[HISS] GaIr3Y2 (P6_3/mmc, No. 194), (10-10)-oriented surface, 14.2 Å slab: density of states within about 0.2 eV of the Fermi level = 0.448 states/eV per atom
[PBEsol] PtRu3Al4 (P4/mmm): calculated band gap = 0.0 eV
[SevenNet-0+D3(BJ) (machine-learned potential)] TiZr2Hf2Se10 (P3m1, No. 156), neutral antisite Ti on the Hf sublattice (site 1 of 2), vs. pure elements, 45 atoms/cell: formation energy = 0.8 eV
[SOGGA] Bi3Sb2S (C2/m, No. 12): density of states within about 0.4 eV of the Fermi level = 0.435 states/eV per atom
[r2SCAN] LaSc2NO2 (P-3m1), (11-20) surface, 8.0 Å film: density of states within about 0.2 eV of the Fermi level = 0.363 states/eV per atom
[r2SCAN] V (Im-3m): lattice constant a = 2.986 Å [experiment: a = 3.03 Å (bcc)]
[HSE06] silver(III) fluoride (Pnma, No. 62), (100)-oriented surface, 8.6 Å slab (remark: doubtful): electron affinity = 8.9 eV
[MS0] ZnRh3Nb2 (P4/mmm, No. 123), neutral missing Nb atom, 24-site supercell: density of states within about 0.4 eV of the Fermi level = 0.622 states/eV per atom